Simulation summary

RhCuAl2 [P4mm], +1% biaxial strain in the (001) plane by DFT (PBE) -> calculated band gap Eg 0.00 eV
Ge3C [P-4m2], +2% uniaxial strain along [100] by optB86b-vdW -> near-Fermi-level density of states (DOS, window half-width ≈ 0.2 eV) 0.135 states/eV per atom, energy relative to the unstrained structure 2.476 meV atom⁻¹, uniaxial stress (tension positive) 2.401 GPa
GaAlNP [R3m], at 2.5 GPa by DFT (PBE) -> cell volume per atom 15.6 Å^3/atom
Cs2YAsSe [P-6m2], +2% isotropic strain within the (0001) plane by SevenNet-l3i5+D3(BJ) (machine-learned potential) -> energy relative to the unstrained structure 7.622 meV atom⁻¹, mean in-plane stress (negative in compression) 1.323 GPa
niobium ruthenium boride (NbRuB) [P-62m], +1.5% [11-20] uniaxial strain by DFT (PBE) (remark: doubtful) -> energy relative to the unstrained structure 2.617 meV atom⁻¹
NiAs-type nickel selenide, +1% isotropic strain within the (11-20) plane by PET-MAD-S 1.6 (machine-learned potential) -> energy relative to the unstrained structure 1.121 meV atom⁻¹, mean in-plane stress (negative in compression) 1.122 GPa
RhCuAl4 [I422], +2% uniaxial strain along [001], other dimensions held by DFT (PBEsol) -> ⟨dNN⟩ 2.564 angstrom, shortest Al–neighbor distance in the first coordination shell 2.574 angstrom, first-shell Al bond distance (max.) 3.232 angstrom
zinc-blende indium antimonide [F-43m] by DFT (PBE) -> lattice parameter a 6.636 angstrom, ρ_calc 5.377 g cm⁻³, ⟨dNN⟩ 2.873 angstrom, shortest In–neighbor distance in the first coordination shell 2.873 angstrom, first-shell In bond distance (max.) 2.873 angstrom; vs experiment: a = 6.479 Å (zincblende), density = 5.775 g/cm³ (298 K)